Computed values

When a Si dangling bond (backed by three C) with added SH near the interface of nitrided SiO2 on the polar faces of 4H-SiC (0.7 Å into the 4H-SiC from interface 1, the Si face, (0001), of 4H-SiC against nitrided SiO2) is calculated with HISS (remark: one site in one model; the site was built around H, so may be tight; a lower structure may be missing; its depth differs with its charge; not checked against measurements), the passivation reaction energy (negative if exothermic) exchanging atoms with orthorhombic S8 and H2 molecules (Fermi level at mid-gap of 4H-SiC) is -2.00 eV and the passivation reaction energy (negative if exothermic) from H2S, releasing 1/2 H2 (Fermi level at mid-gap of 4H-SiC) is -1.50 eV.
When a Ga dangling bond (backed by three N) with added SH near the interface of Al2SiO5 on GaN(0001) (0.8 Å into the GaN from interface 1, the Ga face, (0001), of GaN against Al2SiO5) is calculated with r²SCAN (remark: one site in one model; the site was built around H, so may be tight; a lower structure may be missing; the passivant also bonds to other atoms; includes a wider rearrangement of the stack; its depth differs with its charge; not checked against measurements), the passivation reaction energy (negative if exothermic) exchanging atoms with orthorhombic S8 and H2 molecules (Fermi level at mid-gap of GaN) is 1.39 eV and the passivation reaction energy (negative if exothermic) from H2S, releasing 1/2 H2 (Fermi level at mid-gap of GaN) is 1.67 eV.
We ran r²SCAN on an O vacancy with added SH near the a-SiO<sub>2</sub>/a-InGaZnO<sub>4</sub> interface (0.8 Å into the amorphous InGaZnO4 from interface 1) (remark: one site in one model; a lower structure may be missing; the passivant doesn't stay bonded at the defect; includes a wider rearrangement of the stack; an unsure charge correction; not checked against measurements) and found that its passivation reaction energy (negative if exothermic) exchanging atoms with orthorhombic S8 and H2 molecules (Fermi level at mid-gap of amorphous InGaZnO4) is -2.04 eV and its passivation reaction energy (negative if exothermic) from H2S, releasing 1/2 H2 (Fermi level at mid-gap of amorphous InGaZnO4) is -1.76 eV.